Calculated properties

| formula | system | theory | remark | Q_Bader of Cu (ground state) [e] | Cu Bader charge (core-hole state, incl. hole charge) [e] |
|---|---|---|---|---|---|
| bare Cu(111) slab | surface Cu atom (bonded to 9 Cu, and to N of the adsorbate; 0.2 Å above the adsorbate-free surface's top heavy atom) beside intact adsorbed SiH2(NHtBu)2, coverage 0.67 × 10¹⁴ cm⁻² | r2SCAN on r2SCAN+rVV10 geometries | - | 0.15 | 0.64 |
| bare Cu2O(111) | surface Cu atom (bonded to O, and to Cl of the adsorbate; 0.6 Å below the adsorbate-free surface's top heavy atom) beside reacted SiHCl3 (split into Cl2HSi (on Cu and O) and Cl (on Cu)), coverage 0.81 per nm² | r2SCAN on r2SCAN+rVV10 geometries | another termination may be more stable; the surface is metastable, as it has a lower form; includes a rearrangement of the slab; other products may be lower | 0.49 | 1.03 |